BiCuOSe (P4/nmm), temperature: 600, bands: hse06, carriers: holes, doping: 19 by strained cells' levels (r²SCAN, without spin-orbit coupling) → deformation potential E_def of the valence band 1.1 eV
tetraindium triselenide (In₄Se₃) (Pnnm), temperature: 600, bands: hse06, carriers: holes, doping: 19 by strained cells' levels (r²SCAN, without spin-orbit coupling) → deformation potential E_def of the valence band 2.6 eV
CsPbAs (P63mc) by strained cells' levels (r²SCAN, without spin-orbit coupling) → deformation potential E_def of the valence band 0.3 eV
ordered Sn₀.₅Ge₀.₅Te (R3m) by strained cells' levels (r²SCAN, without spin-orbit coupling) → deformation potential E_def of the valence band 2.9 eV
LiTiPdIn (F4̄3m), temperature: 600, bands: hse06, carriers: holes, doping: 19 by strained cells' levels (r²SCAN, without spin-orbit coupling) → deformation potential E_def of the valence band 0.6 eV
chalcopyrite copper indium telluride, temperature: 300, bands: hse06, carriers: holes, doping: 19 by strained cells' levels (r²SCAN, without spin-orbit coupling) → deformation potential E_def of the valence band 2.4 eV
CuAu₃Ga₃AlTe₈ (P4̄) by strained cells' levels (r²SCAN, without spin-orbit coupling) → deformation potential E_def of the valence band 2.2 eV
TlCuO (I-4m2), temperature: 300, bands: hse06, carriers: holes, doping: 19 by strained cells' levels (r²SCAN, without spin-orbit coupling) → deformation potential E_def of the valence band 1.3 eV
KAg3Sn4Si6As12 (R3m), temperature: 300, bands: hse06, carriers: holes, doping: 19 by strained cells' levels (r²SCAN, without spin-orbit coupling) → deformation potential E_def of the valence band 0.7 eV
Ag₂InAlO₄ (P3̄m1) by strained cells' levels (r²SCAN, without spin-orbit coupling) → deformation potential E_def of the valence band 3.4 eV
K₄ZnBi₂ (R3̄m), temperature: 600, bands: hse06, carriers: holes, doping: 19 by strained cells' levels (r²SCAN, without spin-orbit coupling) → deformation potential E_def of the valence band 1.1 eV
AgScSe₂ (R3̄m), temperature: 300, bands: hse06, carriers: holes, doping: 19 by strained cells' levels (r²SCAN, without spin-orbit coupling) → deformation potential E_def of the valence band 2.2 eV
Ru2ZnIn4Sn (P42/m), temperature: 600, bands: hse06, carriers: holes, doping: 19 by strained cells' levels (r²SCAN, without spin-orbit coupling) → deformation potential E_def of the valence band 1.0 eV
Ga2Te3 (Cc), temperature: 600, bands: hse06, carriers: holes, doping: 19 by strained cells' levels (r²SCAN, without spin-orbit coupling) → deformation potential E_def of the valence band 2.5 eV
Au₆Sn₇Si₃P₁₂ (R3), temperature: 600, bands: hse06, carriers: holes, doping: 19 by strained cells' levels (r²SCAN, without spin-orbit coupling) → deformation potential E_def of the valence band 3.7 eV
BiTe₄I (P3m1), temperature: 600, bands: hse06, carriers: holes, doping: 19 by strained cells' levels (r²SCAN, without spin-orbit coupling) → deformation potential E_def of the valence band 2.4 eV
β-ruthenium tetraphosphide, temperature: 600, bands: hse06, carriers: holes, doping: 19 by strained cells' levels (r²SCAN, without spin-orbit coupling) → deformation potential E_def of the valence band 1.0 eV
NbRe₅Te₈ (P1), temperature: 600, bands: hse06, carriers: holes, doping: 19 by strained cells' levels (r²SCAN, without spin-orbit coupling) → deformation potential E_def of the valence band 1.8 eV
TlCu₃S₂ (P3̄m1), temperature: 900, bands: hse06, carriers: holes, doping: 19 by strained cells' levels (r²SCAN, without spin-orbit coupling) → deformation potential E_def of the valence band 0.7 eV
ruthenium ditelluride (RuTe₂) (Pa3̄), temperature: 600, bands: hse06, carriers: holes, doping: 21 by strained cells' levels (r²SCAN, without spin-orbit coupling) → deformation potential E_def of the valence band 0.6 eV
BaSn7S8 (Cm), temperature: 600, bands: hse06, carriers: holes, doping: 19 by strained cells' levels (r²SCAN, without spin-orbit coupling) → deformation potential E_def of the valence band 3.0 eV
CuAuWTe₄ (P4̄2c), temperature: 600, bands: hse06, carriers: holes, doping: 19 by strained cells' levels (r²SCAN, without spin-orbit coupling) → deformation potential E_def of the valence band 1.1 eV
CaPb3Te4 (Pm-3m), temperature: 600, bands: hse06, carriers: holes, doping: 19 by strained cells' levels (r²SCAN, without spin-orbit coupling) → deformation potential E_def of the valence band 2.3 eV
YBiTe₃ (Fddd), temperature: 600, bands: hse06, carriers: holes, doping: 19 by strained cells' levels (r²SCAN, without spin-orbit coupling) → deformation potential E_def of the valence band 1.6 eV